Calculated properties

Crystal  Space group  Case  Method  Remark  Result
gaseous YEtCl2  -  -  PBE0-D3(BJ)  -  μ 3.23 D; orbital energy of the HOMO -6.94 eV; computed energy difference between the LUMO and the HOMO 4.86 eV; zero-point vibrational energy 168.5 kJ mol⁻¹; S° at T = 298 K 394 J/(mol K); wavenumber of the strongest IR-active mode in the harmonic approximation 2578 1/cm
Ge + Nb system (two neutral atoms in free space)  -  lowest electronic state found, head-on collision, by centre-of-mass energy  scalar-relativistic PBE0  not checked against measurements  distance of closest approach r$_0$ at E = 1000 eV 0.615 Å; distance of closest approach r$_0$ at E = 3000 eV 0.4383 Å
t-ZrO$_2$:Sr (P42/nmc) with 3.12% Sr on the cation sublattice and 1.56% charge-compensating V_O on the O sublattice  -  clamped to the polar phase's (111) plane at +3% biaxial strain, in its own lowest orientation, one quasi-random Zr31SrO63 cell  HSE06 on r2SCAN+rVV10 geometries  the same calculation in r2SCAN+rVV10 missed its lab check; the tetragonal cell is distorted, and is tetragonal only on average  ΔE relative to the polar Pca2_1 film -11.0 meV per formula unit
alpha-Al2O3  R-3c  Ge on Al's site next to interstitial H, charge -1, C3 symmetry, local vibrational mode: the 2nd highest of 2, a bend or wag of H across its bonds to Ge and Al, 2-fold degenerate  RPBE at r2SCAN's lattice  -  ν$_{harm}$ 1151 1/cm
MgAl2O4 spinel  Fd-3m  interstitial Cr  DD-RSH-CAM  a lower state may be missing; less sure for a partly filled d or f shell; the host's gap may be too wide; this method missed its lab check  E(3+/2+) - E$_{VBM}$ 4.89 eV; E$_{CBM}$ - E(3+/2+) 4.35 eV; E(2+/+) - E$_{VBM}$ 6.81 eV; E$_{CBM}$ - E(2+/+) 2.42 eV; E(-/3-) - E$_{VBM}$ 8.84 eV; E$_{CBM}$ - E(-/3-) 0.40 eV
Pt adatom on free-standing 1H-WSe$_2$ monolayer with a WSe_6 vacancy, one W removed with all six nearest Se  -  -  RPBE on r2SCAN+rVV10 geometries  the same calculation in r2SCAN+rVV10 missed its lab check; the empty opening is metastable  E$_b$ at the lowest-energy site, relative to the free atom (positive = bound) 6.55 eV; ΔE$_{min}$ (ref. adatom on pristine sheet) -4.81 eV
electron-induced loss of a singly charged sulfur cation from gas-phase HfS$_2$ leaving neutral HfS and 2 free electrons  -  -  r2SCAN-D4//ωB97X-D3(BJ)  not checked against measurements  0 K thermochemical threshold energy 15.48 eV
reaction HfCp(NH)* → HfCpN* + H* on Hf/N-terminated HfN(100)  -  -  harmonic transition-state theory on rev-vdW-DF2  this method missed its lab check on barriers; the program warned about an electronic state; the barrier may be too low, as DFT didn't follow the whole path  log10(k$_1$/s⁻¹), forward step, T = 200 °C 2.8; log10(k$_1$/s⁻¹), forward step, T = 300 °C 4.5; log10(k$_1$/s⁻¹), forward step, T = 400 °C 5.7; log10(k$_{rev}$/s⁻¹) at 300 °C, per site at unit coverages 8.4
ion-pair production in the gas phase (e + Si(SiH$_3$)Cl$_3$ → Si(SiH$_3$)Cl$_2$⁺ + Cl⁻ + e)  -  -  ωB97M-V//ωB97X-D3(BJ)  not checked against measurements  0 K thermochemical threshold energy 8.22 eV
As + Cd system (two neutral atoms in free space)  -  lowest electronic state found, classical scattering by the repulsive part of the potential, As striking Cd at rest, by laboratory energy  scalar-relativistic r2SCAN  not checked against measurements  S$_n$(E = 167 eV) 362 eV Å²; S$_n$(E = 500 eV) 704 eV Å²; S$_n$(E = 1666 eV) 1300 eV Å²; S$_n$(E = 4999 eV) 2040 eV Å²
Xe + Os system (two neutral atoms in free space)  -  lowest electronic state found, positive if the Os end is positive  scalar-relativistic r2SCAN  -  μ(R = 0.9 Å) -4.80 D; μ(R = 1 Å) -3.44 D; μ(R = 1.1 Å) -1.96 D; μ(R = 1.2 Å) -1.56 D; μ(R = 1.3 Å) -0.67 D; μ(R = 1.4 Å) -0.39 D
cleavage of SiClCH3* into CH3* and SiCl* on IrSi(011) terminated by Si (axis convention b < a < c)  -  -  optB88-vdW//rev-vdW-DF2  the same calculation in rev-vdW-DF2 missed its lab check  E$_{TS}$ − E$_{IS}$, with the adsorbed reactant as initial state 1.01 eV
SiHCl$_3$ adsorbed on α-cristobalite SiO$_2$(101) with 4.9 Si-CH$_3$ per nm²  -  coverage 0.61 per nm², intact  r2SCAN+rVV10  -  minimum nonbonded H(ads)···O(surf) distance 2.60 Å; largest-magnitude change in Si-Cl bond length on adsorption (signed) 0.006 Å; largest-magnitude change in Si-H bond length on adsorption (signed) -0.004 Å
fcc Ag STGB (Σ = 59, rotation axis [11-2], GB plane (7-13))  -  -  r2SCAN meta-GGA  not checked against measurements  separation energy 1.62 J/m^2
Co(CO)$_3$(NO)/anatase-TiO$_2$(101), clean surface  -  coverage 0.86 per nm², intact  rev-vdW-DF2//r2SCAN+rVV10  not checked against measurements  adsorption energy E$_{ads}$ (negative = exothermic) -0.53 eV
β-Si3N4(0001) with 6.0 NH2 and 6.0 NH per nm²  -  etch step (*N)2(*NH)SiF + H2S(g) → (*N)2SiF(SH)···*NH2 (H2S adding across the Si-N back bond (to *NH)), 1.50 nm² cell  HSE06-D3(BJ)//r2SCAN+rVV10  not checked against measurements  initial-state adsorption energy E$_{ad}$ (negative for binding) -0.33 eV; reaction energy ΔE$_r$ (product relative to isolated reactants) 0.95 eV